First-principles data

tetragonal Ba<sub>2</sub>AuIn<sub>7</sub> in P-4m2, No. 115 by r2SCAN → DOS at the Fermi level 0.34 per eV per atom
orthorhombic BaCaGaGe in Amm2, No. 38 by r2SCAN → DOS at the Fermi level 0.34 per eV per atom
trigonal Rb<sub>3</sub>Na<sub>2</sub>HgF<sub>9</sub> in P-3m1, No. 164 by r2SCAN → DOS at the Fermi level 0.57 per eV per atom
hexagonal MnGa<sub>2</sub>Al<sub>6</sub> in P-62m, No. 189 by r2SCAN → DOS at the Fermi level 0.31 per eV per atom
Ti9NbZn2 in P4/mmm by r2SCAN → DOS at the Fermi level 1.10 per eV per atom
orthorhombic Y<sub>6</sub>Fe<sub>2</sub>Pd in Immm, No. 71 by r2SCAN → DOS at the Fermi level 0.81 per eV per atom
Cu2VTe3 in C2/m by r2SCAN → DOS at the Fermi level 0.29 per eV per atom
monoclinic Sc<sub>6</sub>CS<sub>5</sub> in C2/m, No. 12 by r2SCAN → DOS at the Fermi level 0.41 per eV per atom
BaMgBi3 in Pbcm by r2SCAN+rVV10 → DOS at the Fermi level 0.34 per eV per atom
tetragonal CaYRhAg in P4mm, No. 99 by r2SCAN → DOS at the Fermi level 0.62 per eV per atom
monoclinic Ag<sub>2</sub>TeS in C2, No. 5 by r2SCAN → DOS at the Fermi level 0.34 per eV per atom
rhombohedral Y<sub>3</sub>MgRh<sub>4</sub> in R-3m, No. 166 by r2SCAN → DOS at the Fermi level 0.34 per eV per atom
orthorhombic CaPtAuAl<sub>5</sub> in Imm2, No. 44 by r2SCAN → DOS at the Fermi level 0.24 per eV per atom
Ca5Pt3 in I4/mcm by r2SCAN → DOS at the Fermi level 0.30 per eV per atom
VWMo in Amm2 by r2SCAN → DOS at the Fermi level 0.42 per eV per atom
rhombohedral Y<sub>2</sub>Co<sub>15</sub>Ni<sub>2</sub> in R-3m, No. 166 by r2SCAN → DOS at the Fermi level 0.85 per eV per atom
NdCu9Al2 in I41/amd, #141 by r2SCAN → DOS at the Fermi level 0.50 per eV per atom
CaNiSi3 in I4mm by r2SCAN → DOS at the Fermi level 0.27 per eV per atom
orthorhombic ScCo<sub>2</sub>B<sub>4</sub> in Immm, No. 71 by r2SCAN → DOS at the Fermi level 0.35 per eV per atom
Sr4SnRuO8 in P4/mmm, #123 by r2SCAN → DOS at the Fermi level 0.18 per eV per atom
La2Rh2Sn3 in C2/m by r2SCAN → DOS at the Fermi level 0.62 per eV per atom
triclinic Sr<sub>2</sub>RhZrO<sub>6</sub> in P-1, No. 2 by r2SCAN → DOS at the Fermi level 0.38 per eV per atom
ZrCuP in I4/mmm by r2SCAN → DOS at the Fermi level 0.37 per eV per atom
Mg3Pt12Ge in P4/mmm by r2SCAN → DOS at the Fermi level 0.82 per eV per atom